Simulation summary

[BEEF-vdW + harmonic transition-state theory on rescaled rev-vdW-DF2 geometries and vibrations] C ingress at the Al-terminated (100) face of RuAl, C areal density 1.4 nm⁻², from the energetically preferred site in the top 2.15 Å to that 2.15–4.3 Å below the surface (remark: not checked against measurements): log10 of the rate constant in s⁻¹ (200 °C) = -1.3, log10 of the rate constant in s⁻¹ (300 °C) = 1.2, log10 of the rate constant in s⁻¹ (400 °C) = 3.0
[transition-state theory on ωB97M(2)//PBE0-D3(BJ) with Lindemann falloff] gas-phase reaction HCHO → CO + H2 (remark: the same calculation in ωB97M-V missed its lab check on main-group rates): log10 of the rate constant in s⁻¹ (300 °C, in 100 Pa of N2) = -21.4
[RPBE + harmonic transition-state theory on rescaled rev-vdW-DF2 geometries and vibrations] O in-diffusion at Al/Sc-terminated Al3Sc(111), 4.6 O/nm² (4/cell), weakest-bound adatom, surface → subsurface (≤ 2.15 Å deep), most stable site of each, rest on the surface (remark: not checked against measurements): log10 of the rate constant in s⁻¹ (200 °C) = 3.5, log10 of the rate constant in s⁻¹ (300 °C) = 5.1, log10 of the rate constant in s⁻¹ (400 °C) = 6.3
[r²SCAN+rVV10 + harmonic transition-state theory on rescaled rev-vdW-DF2 geometries and vibrations] H diffusion into the Ru(0001) surface, the most weakly bound atom of an adsorbed layer of 10.5 H atoms/nm² (6 per cell), with the others left on the surface, from its most stable site on the surface to that up to 2.15 Å deep, no tunneling (remark: not checked against measurements; metastable, as a structure with another adatom moved lies lower; rough, as the saddle is mainly a motion of other atoms; the saddle leads to a state with another adatom moved): log10 of the rate constant in s⁻¹ (200 °C) = 3.0, log10 of the rate constant in s⁻¹ (300 °C) = 4.8, log10 of the rate constant in s⁻¹ (400 °C) = 6.1